DFT results

When a Ge dopant on an Al site in corundum (aluminum oxide) (-3 charge state, Ge relaxed off-center, excluding scattering by free carriers, orientationally averaged) is calculated with r²SCAN + T-matrix and Boltzmann transport (remark: this method missed its lab check on dopants that give free carriers; the defect's scattering is probably a little low; may not be converged in the phonon mesh), the lattice thermal conductivity at 300 K for a defect concentration of 1 × 10¹⁷ cm⁻³ is 39.5 W m⁻¹ K⁻¹, the lattice thermal conductivity (LTC) with 1 × 10^18 defects/cm^3 at T = 300 K is 38.9 W m⁻¹ K⁻¹, the lattice thermal conductivity at 300 K for a defect concentration of 1 × 10¹⁹ cm⁻³ is 35.4 W m⁻¹ K⁻¹, the 300 K lattice thermal conductivity at a defect density of 1E20 cm-3 is 22.5 W m⁻¹ K⁻¹ and the phonon thermal conductivity at 300 K and a defect density of 1 × 10²¹ cm⁻³ is 9.06 W m⁻¹ K⁻¹.